[DFT (LDA)] HfTiGe2 [No. 38] (remark: without LO-TO splitting): highest zone-center phonon = 282 cm⁻¹
[DFT-PBE] LiMgPdHg [No. 216] (remark: without LO-TO splitting): highest zone-center phonon = 331 cm⁻¹
[PET-MAD-S 1.6 (machine-learned potential)] GeSiP2 [No. 8] (remark: without LO-TO splitting): highest zone-center phonon = 434 cm⁻¹
[SevenNet-0 (machine-learned potential)] MnFeCo [No. 156] (remark: without LO-TO splitting): highest zone-center phonon = 376 cm⁻¹
[DFT-PBEsol] ScInGaN3 [No. 156] (remark: without LO-TO splitting): highest zone-center phonon = 619 cm⁻¹
[PET-OMat-S (machine-learned potential)] IrCoGeSi [P21] (remark: without LO-TO splitting): highest zone-center phonon = 399 cm⁻¹
[MACE-MPA-0 (machine-learned potential)] AuIn4 [No. 68] (remark: without LO-TO splitting): highest zone-center phonon = 126 cm⁻¹
[PET-OMAD-S (machine-learned potential)] PbSnSSe [No. 160] (remark: without LO-TO splitting): highest zone-center phonon = 183 cm⁻¹
[DFT-PBE] Mg4ZnO5 [No. 71] (remark: without LO-TO splitting): highest zone-center phonon = 597 cm⁻¹
[DFT-PBEsol] In2Al3PAs4 [No. 44] (remark: without LO-TO splitting): highest zone-center phonon = 393 cm⁻¹
[rev-vdW-DF2] WGeSi [No. 107] (remark: without LO-TO splitting): highest zone-center phonon = 358 cm⁻¹
[MACE-MPA-0 (machine-learned potential)] ZrTa4C5 [No. 71] (remark: without LO-TO splitting): highest zone-center phonon = 642 cm⁻¹
[SevenNet-0+D3(BJ) (machine-learned potential)] MoSeTe [No. 160] (remark: without LO-TO splitting): highest zone-center phonon = 280 cm⁻¹
[PET-MAD-S 1.6+D3(BJ) (machine-learned potential)] In4Se3S [No. 8] (remark: without LO-TO splitting): highest zone-center phonon = 284 cm⁻¹
[MACE-MPA-0 (machine-learned potential)] TaVN2 [No. 44] (remark: without LO-TO splitting): highest zone-center phonon = 471 cm⁻¹
[vdW-DF-cx] BiSbBr6 [No. 5] (remark: without LO-TO splitting): highest zone-center phonon = 185 cm⁻¹
[DFT (LDA)] GeSb2Se4 [No. 160] (remark: without LO-TO splitting): highest zone-center phonon = 214 cm⁻¹
[DFT-PBEsol] In3PAsSb [No. 156] (remark: without LO-TO splitting): highest zone-center phonon = 302 cm⁻¹
[DFT-PBEsol] HfMoN2 [P-6m2] (remark: without LO-TO splitting): highest zone-center phonon = 527 cm⁻¹
[DFT-PBEsol] Sb4Se3Te3 [No. 12] (remark: without LO-TO splitting): highest zone-center phonon = 186 cm⁻¹
[PET-MAD-S 1.6 (machine-learned potential)] Ti5C2N3 [C2/m] (remark: without LO-TO splitting): highest zone-center phonon = 623 cm⁻¹
[PBE+D3(BJ)] CdTiCl6 [No. 5] (remark: without LO-TO splitting): highest zone-center phonon = 321 cm⁻¹
[DFT-PBEsol] Ga4AlPAs4 [No. 119] (remark: without LO-TO splitting): highest zone-center phonon = 385 cm⁻¹
[PET-OMat-S (machine-learned potential)] Zr3CN2 [No. 139] (remark: without LO-TO splitting): highest zone-center phonon = 541 cm⁻¹
[EAM (force field)] AgCuAl3 [No. 156] (remark: without LO-TO splitting): highest zone-center phonon = 288 cm⁻¹
[SevenNet-0 (machine-learned potential)] Al6P3As2Sb [No. 5] (remark: without LO-TO splitting): highest zone-center phonon = 390 cm⁻¹
[MACE-MPA-0 (machine-learned potential)] ScIn3Te4 [I-42m] (remark: without LO-TO splitting): highest zone-center phonon = 219 cm⁻¹
[DFT-PBEsol] Cu2InGaO4 [No. 164] (remark: without LO-TO splitting): highest zone-center phonon = 731 cm⁻¹
[DFT-PBE] Ga4AlP5 [I-4] (remark: without LO-TO splitting): highest zone-center phonon = 418 cm⁻¹
[PET-OMAD-S+D3(BJ) (machine-learned potential)] CdZn4S4Te [No. 160] (remark: without LO-TO splitting): highest zone-center phonon = 348 cm⁻¹
[DFT (LDA)] TaNbC2 [No. 123] (remark: without LO-TO splitting): highest zone-center phonon = 632 cm⁻¹
[SevenNet-l3i5 (machine-learned potential)] Ni9Al2Ge [No. 164] (remark: without LO-TO splitting): highest zone-center phonon = 312 cm⁻¹